DFT results

According to SevenNet-l3i5 (machine-learned potential), ScPdGa [P63/mmc] has a shear modulus (VRH average) of 20.37 GPa, an E_VRH of 57.56 GPa, a relative energy E_rel (reference: Pnma structure) of 16.30 meV/atom, a Poisson's ratio (Voigt–Reuss–Hill average) of 0.413, a speed of sound (longitudinal, polycrystalline) of 4.432 km s⁻¹ and an aggregate shear-wave velocity VS of 1.706 km s⁻¹.

At the DFT (PBEsol) level, ordered Hg0.75Zn0.25S0.25Te0.75 [R3m] (+3.6% [11-20]/[0001] shear strain) shows a strain energy Es of 1.214 meV/atom and a τ of 0.370 GPa.

At the r²SCAN+D3(BJ) level, Lu2GeBr2 [P-3m1] shows a heat of formation of -1.71 eV/atom.

According to DFT (PBEsol), C4H7BrINTe2 [Cc] (under 3 GPa) has a cell volume per atom of 13.3 Å^3/atom.

At the hybrid DFT (HSE06) level, LuVBiO [Pmma] shows a net magnetic moment μ of 0.00 μ_B/atom.

According to HISS, C32H30O8S2 [P-1] (at 1.5 GPa) (remark: doubtful: the k-points may have missed a band edge, or a crossing of bands) has an electron band mass of 3.57 m0.

According to MACE-MPA-0 (machine-learned potential), Y4CuZn [P4/mmm] (remark: without LO-TO splitting) has a maximum zone-center phonon frequency (no LO-TO splitting) of 135 cm-1.

At the TASK level, MgMnSe2 [P-4m2] shows an electron band mass of 1.57 m0.

According to DFT (r2SCAN), Ga5As4Sb [R-3m] has a heat of formation of -0.03 eV/atom.

According to DFT (PBEsol), Rh2Ni3 [Immm] (+1.5% biaxial strain in the (001) plane) has a DOS within ~0.2 eV of EF of 1.973 states/eV per atom, a spin polarisation near the Fermi level of -0.76 %, a strain energy Es of 6.552 meV/atom and a mean biaxial stress (tension positive) of 6.042 GPa.

At the DFT (PBEsol) level, UCo6Ge6 [P6/mmm] (uniaxially strained by +2.4% along [11-20], zero transverse strain) shows an average nearest-neighbour interatomic distance of 2.448 angstrom, a shortest center-to-vertex distance in the Co coordination polyhedron of 2.424 angstrom and a distance from Co to its farthest first-shell neighbor of 2.678 angstrom.

According to PBEsol+SOC, LaIrSbO6 [P312] has a DOS within ~0.2 eV of EF of 0.503 states/eV per atom, a largest single-site spin moment (m_max) of 0.119 Bohr magnetons and a maximum absolute m_orb over all atomic sites of 0.148 Bohr magnetons.

According to optB88-vdW, SrVF6 [R-3m] (magnetic moments reversed on every other (10-11) plane) has a net magnetic moment μ of 0.00 μ_B/atom.

At the DFT-LDA level, CH3GeNO [Pnma] shows an electron band mass of 1.09 m0.

At the DFT (PBEsol) level, Sr6TaO8 [Fm-3m] shows a Poisson's ratio (Voigt–Reuss–Hill average) of 0.229, a speed of sound (longitudinal, polycrystalline) of 5.459 km s⁻¹, an aggregate shear-wave velocity VS of 3.237 km s⁻¹ and a Debye temperature (elastic) of 415.1 K.

At the hybrid DFT (HSE06) level, CoCuAuAgSn4 [Cm] (remark: doubtful: it includes the strain energy of another functional's geometry) shows a heat of formation of 0.00 eV/atom.

According to HSE12, Zr3Pd4Si4 [Immm] has a calculated E_gap of 0.00 eV.

According to EAM (force field), CuMoFe2Pt4 [P4/mmm] (ε_biax = -0.75% in the (001) plane) has a cell volume per atom of 13.5 Å^3/atom.

At the evGW0@r²SCAN level, ruthenium tetraoxide [C2/c] shows a calculated Eg (direct) of 5.273 eV.

At the DFT-LDA level, ordered InP0.25As0.5Sb0.25 [P-4m2] (remark: doubtful: it includes the strain energy of another functional's geometry) shows a heat of formation of -0.16 eV/atom.

At the BEEF-vdW level, ordered In0.4Ga0.6P0.8Sb0.2 [R3m] (-3% strain applied along the [11-20] axis) shows a cell volume per atom of 24.8 Å^3/atom.

At the DFT-LDA level, CsKLiSb [P2_1/m] (remark: doubtful: it includes the strain energy of another functional's geometry) shows a heat of formation of -0.52 eV/atom.

According to DFT (PBEsol), Si3C4 [C2/m] (+1.5% [100]/[010] shear strain) has an electron band mass of 0.39 m0.

According to DFT (r2SCAN), chalcopyrite cadmium silicon diarsenide (+2% strain applied along the [001] axis) has a calculated Eg (direct) of 1.080 eV. Measurements on unstrained CdSiAs2 (chalcopyrite, I-42d) find a band gap of 1.55 eV.

At the DFT (r2SCAN) level, NbW4Mo5 [P4/mmm] (-1% strain applied along the [001] axis) shows a mean strain normal to the load axis of 0.238 %.

According to r²SCAN+D3(BJ), nitrogen(IV) oxide [P-1] (under 6 GPa) (remark: doubtful) has an electron band mass of 2.32 m0.

According to OFR2, NiSn2P3 [Cm] has a DOS within ~0.4 eV of EF of 0.292 states/eV per atom.

According to G0W0+BSE, Rb2CsNbO4 [I-42m] (+4.5% [001]/[100] shear strain) has a binding energy Eb of the lowest-energy direct exciton of 0.855 eV and a real part of the complex refractive index at 589 nm with excitonic effects of 1.713.

At the DFT (r2SCAN) level, SrMg2V2O8 [R3m] shows a cell volume per atom of 12.5 Å^3/atom.

At the hybrid DFT (HSE06) level, SrCd5 [F-43m] shows a calculated E_gap of 0.00 eV.

At the PET-MAD-S 1.6 (machine-learned potential) level, ordered Al0.5In0.5S [R-3m] shows a bulk modulus B0 of 65 GPa.

According to GW (G0W0 from HSE06), silver gallium disulfide [P3m1] (+1.5% strain applied along the [11-20] axis) has a calculated E_gap of 1.88 eV. In the lab, unstrained AgGaS2 (chalcopyrite, I-42d) shows a band gap of 2.75 eV.